[r²SCAN molecular dynamics] initially clean MgO(100) in which O is replaced by 2 F, 11.4 per square nanometre, recoil ejection of MgF from the surface, MgF with its shared ligands kicked outward normal to the surface, its Mg bonded to 4 surface F atoms and its F atoms making 1 bonds to surface Mg, Mg 0.45 Å under the uppermost atom, 1.41 nm², 0 K, one run at 13.8 eV recoil: F_restoring on MgF at t = 6.96 fs = 2.70 eV/Å, F_restoring on MgF at t = 14.26 fs = 3.52 eV/Å, F_restoring on MgF at t = 20.67 fs = 3.76 eV/Å, F_restoring on MgF at t = 28.68 fs = 3.56 eV/Å, F_restoring on MgF at t = 38.25 fs = 2.98 eV/Å, F_restoring on MgF at t = 49.17 fs = 2.52 eV/Å